[HSE06+D3(BJ)] AgGeSeS2 (C2/m), sheet, 2 layers: workfunction = 5.9 eV
[optB88-vdW] Ru3Ir2NiAl2 (P4/mmm), (110) surface, 7.7 Å film: workfunction = 5.0 eV
[PBEsol] palladium gold antimonide (Pd₅Au₂Sb) (I4/mmm), (100) slab, 10.2 Å film: workfunction = 5.0 eV
[r2SCAN+D3(BJ)] palladium bismuth selenide (Pd₅BiSe₂) (I4/mmm), 2D slab, 1 layer: workfunction = 4.8 eV
[PBEsol] HfTiAsP (P-3m1), (11-20) surface, 7.2 Å film: workfunction = 4.2 eV
[LDA] intermetallic RhIn₂ (Fm3̄m), (111) slab, 3.6 Å film: workfunction = 4.5 eV
[HISS] intermetallic TiCoSn (Pnma), (010) slab, 8.1 Å film: workfunction = 4.2 eV
[r2SCAN] intermetallic Sc₃Co₂Zn (P4/mmm), (101) slab, 11.8 Å film: workfunction = 3.6 eV
[HSE06] ordered Ba₀.₅Sr₀.₂₅Ca₀.₂₅ (R3m), (112̄0) slab, 8.3 Å film: workfunction = 2.4 eV
[PBEsol] intermetallic Mg₂CuAl (P4mm), (110) slab, 6.4 Å film: workfunction = 3.9 eV
[HSE06] intermetallic Ca₂LaGa₆ (P6/mmm), (101̄0) slab, 6.4 Å film: workfunction = 4.0 eV
[r2SCAN] Ag5Ga4 (I4/mmm), (110) surface, 7.0 Å film: workfunction = 4.4 eV
[HSE06] zirconium gallium silicide (Zr₄GaSi) (P4/mcc), (101) slab, 4.1 Å film: workfunction = 3.6 eV
[PBEsol] intermetallic Ru₅Ir₆Co (Immm), (001) slab, 5.7 Å film: workfunction = 5.3 eV
[r2SCAN+rVV10] intermetallic V₂MnPd₈ (C2/m), (100) slab, 13.2 Å film: workfunction = 4.2 eV
[OFR2] ordered LaP₀.₈Sb₀.₂ (C2/m), (100) slab, 12.4 Å film: workfunction = 2.7 eV